compound	case	functional	remark	result
reaction Rh(Me-amd)(CO)2* + H* → Rh(CO)2* + HMe-amd* on Si-terminated MnP-type RhSi(011) (axes b < a < c)	HMe-amd: N,N'-dimethylacetamidine, Me-amd: N,N'-dimethylacetamidinate	rev-vdW-DF2	this method puts whole depositions too far uphill	reaction energy at infinite separation of the adsorbed species -0.55 eV
bare (0001) face of ruthenium	reaction HfCl4 → HfCl3* + Cl* at a full inhibitor layer of diethyl disulfide (bound by Et2S2 → 2 C2H5S*; 2.5 per nm²), less one molecule per cell,, A = 1.57 nm² per cell	optB88-vdW//r²SCAN+rVV10	not checked against measurements; the inhibitors move aside, over an unknown barrier	E(adsorbed products) − E(separated reactants) -2.68 eV
elementary step CH₃CH₂CH₂CH₂* + * → CH₃CH₂CHCH₂* + H* on Rh(211)	-	RPBE//rev-vdW-DF2	not checked against measurements	reaction energy at infinite separation of the adsorbed species -0.34 eV
amorphous Si₅₂N₅₆H₁₆ (a model of Si-rich SiN:H at 13 at.% H concentration)	reaction Si-Si + HF → Si-F + H-Si of one molecule with one Si-Si bond, at one 2.44 Å bond picked for a low product, with the attacked Si bonded to 3 N and 1 Si, and the leaving Si to 3 N and 1 Si at angles of 90°, 114° and 119° to the bond	PBE0-D3(BJ) on r²SCAN+rVV10 geometries	the same calculation in r2SCAN+rVV10 missed its lab check on reaction energies; the glass is a bond-switching model	overall reaction energy from the free gas molecule and guest-free glass to the product (negative if downhill) -1.59 eV
native oxide of tungsten, modeled as amorphous WO₃ with 4.1 OH per nm²	reaction O-H* + Ru(C6H6)(chd) → O-Ru(C6H6)(chd·H)* (Ru(C6H6)(chd) = (benzene)(1,3-cyclohexadiene)ruthenium), A = 1.46 nm² per cell	optB88-vdW//r²SCAN+rVV10	not checked against measurements; one patch of a glass that a learned potential made	E(adsorbed products) − E(separated reactants) -1.37 eV
otherwise clean, 2×1-reconstructed (001) face of silicon with rebonded steps of type SB	reaction CH3* + H* → CH4(g) (recombinative desorption) at the two atoms of the upper terrace's last dimer (Si-CH3 and Ge-H), A = 4.73 nm² per surface cell	rev-vdW-DF2//r²SCAN+rVV10	not checked against measurements; a structure isn't fully relaxed; its electronic state is in doubt; the steps were kept buckled, though a level form with spins is lower in some methods	reaction energy to the adsorbed products, before desorption 1.09 eV
the reaction Ti(NH3)F2* → Ti(NH3)F* + F* on N/Ti-terminated TiN(100)	-	r²SCAN+rVV10//rev-vdW-DF2	this method puts whole depositions too far uphill	reaction energy at infinite separation of the adsorbed species 1.43 eV
the reaction cyclo[C(CH3)CH2CH2CH2CH2CH2]* → cyclo[C(CH3)CH2CH2CH2CH2CH]* + H* on Mo(110)	-	optB88-vdW//rev-vdW-DF2	not checked against measurements	reaction energy at infinite separation of the adsorbed species -0.73 eV
Co(CH₂CHCH₂)(CO)₃* → Co(CO)₃* + CH₂CHCH₂* on Si-terminated CoSi₂(111)	-	RPBE//rev-vdW-DF2	this method puts whole depositions too far uphill; an adsorbed state has a lower form, perhaps behind a barrier	reaction energy at infinite separation of the adsorbed species -1.09 eV
amorphous SiO₂ with 4.1 OH/nm²	reaction O-H* + RuCp2 → O-Ru(C5H5)* + CpH (RuCp2 = bis(cyclopentadienyl)ruthenium) at a full inhibitor layer of butylphosphonic acid (bound by BuPO3H2 + OH* → PC4H10O3* + H2O; 3.4 per nm²), less one molecule per cell,, A = 1.45 nm² per cell	HSE06-D3(BJ)//r²SCAN+rVV10	not checked against measurements; one patch of a glass that a learned potential made; the separated products may be too high; the slab has a lower form	reaction energy from the separated reactants to the separated products 2.09 eV
dissociation of adsorbed MoO₂Br₂ into MoO₂Br* and Br* on Si-terminated Mo₃Si(110)	-	rev-vdW-DF2	this method puts whole depositions too far uphill	reaction energy at infinite separation of the adsorbed species 0.05 eV
LaAlO₃ with an amorphous structure	reaction La-O + HF → La-F + H-O of one molecule with one La-O bond, for cleavage of one typical La–O bond of length 2.59 Å, La center bound to 7 O, departing O bound to 1 Al and 3 La, angles at O of 92°, 99° and 102° to the bond	PBE0-D3(BJ) on r²SCAN+rVV10 geometries	the same calculation in r2SCAN+rVV10 missed its lab check on reaction energies; a learned potential made the glass; other bonds change too; the search is unsure in glasses with a metal; the molecule falls apart with no barrier	overall reaction energy from the free gas molecule and guest-free glass to the product (negative if downhill) -0.53 eV